Calculated properties

Al2Mo3Si4 in C2 | r²SCAN | volume 13.9 Å³/atom
SrGe2O5 in Pbam | r²SCAN | bulk modulus 160 GPa
PdBaSi in P2_13 | GGA-PBEsol | density 6.20 g/cm³ | energy above competing phases -99 meV/atom | states at Fermi level 0.23 per eV per atom
TiAlLiO4 in P4_322, temperature: 300 | r2SCAN+U+rVV10 | lattice thermal conductivity in its best direction at 300 K by the Boltzmann equation in r2SCAN+U 9.18 W/(m K) | mean lattice thermal conductivity with one isotope of each element at 300 K by the Boltzmann equation in r2SCAN+U 8.85 W/(m K) | share of the heat-carrying phonons' scattering that is by four-phonon collisions at 300 K by the Boltzmann equation in r2SCAN+U 4.7 % | free path beyond which half of the heat is carried at 300 K by the Boltzmann equation in r2SCAN+U 83.4 nm | lattice thermal conductivity along a at 300 K by the Boltzmann equation in r2SCAN+U 8.61 W/(m K) | lattice thermal conductivity along b at 300 K by the Boltzmann equation in r2SCAN+U 8.61 W/(m K)
Be2ZnTe3 in Imm2, temperature: 600, bands: hse06, carriers: holes, doping: 19 | r2SCAN's bands fitted to HSE06's (with spin-orbit coupling) | band gap of the bands used, in HSE06 with spin-orbit coupling 2.36 eV
ordered Mg0.5Hg0.5Se in I-42d | DD-RSH-CAM with spin-orbit coupling | calculated band gap 2.08 eV
monoclinic lanthanum orthotantalate | r²SCAN | bulk modulus 140 GPa
Zr4NbC5 in I4/mmm | r²SCAN | shear modulus 185 GPa | Young's modulus 444 GPa